Computed values

Mn3Sn2 (Pnma, orthorhombic), (001) in-plane biaxial strain of -1.5%
functional: r²SCAN
magnetic moment: 1.84 μ_B/atom